Calculated properties

Q: What does Tersoff (force field) give for GeSi11 [Cm] (remark: without LO-TO splitting)?
A: The top zone-centre optical mode is 533 1/cm.

Task: estimate the PBE result for AlGaAsSb [P3m1, #156] (ε_[1-100] = +2.4%, uniaxial).
Answer: minimum optical phonon frequency ω_min at the Γ point (imaginary modes negative) 48.57 1/cm

Task: estimate the PET-MAD-S 1.6 (machine-learned potential) result for ZnGa [P4/mmm, #123] (lattice fixed to that of AgZn).
Answer: minimum optical phonon frequency ω_min at the Γ point (imaginary modes negative) 140.7 1/cm

Q: What does RPBE give for Cu3Co3La2 [Pmmm, #47]?
A: The computed electronic band gap is 0.00 eV.

Task: estimate the PBEsol result for SrSe2 [I4/mcm] (on the lattice of SrS2).
Answer: nearest-neighbor distance averaged over all atoms 2.585 Å and average distance from the Se site to its first coordination shell 2.371 Å

Task: estimate the PET-OMat-S (machine-learned potential) result for Cu3Ni2 [C2/m, #12] ((001) biaxial strain, ε = -2.4%).
Answer: energy difference ΔE with respect to the unstrained lattice 10.74 meV atom⁻¹ and average in-plane stress (σxx + σyy)/2 (tensile > 0) -6.593 GPa

Q: What does optB88-vdW give for ordered ReS1.5Se0.5 [P3m1, #156]?
A: The minimum optical phonon frequency ω_min at the Γ point (imaginary modes negative) is 27.33 1/cm.

Q: What does PBE give for Mn2PtCu [F-43m, #216] (remark: not the ground state)?
A: The mean magnitude of the group velocity on the Fermi surface is 2.364 10⁵ m/s and the max. atomic spin moment ms is 3.473 μ_B.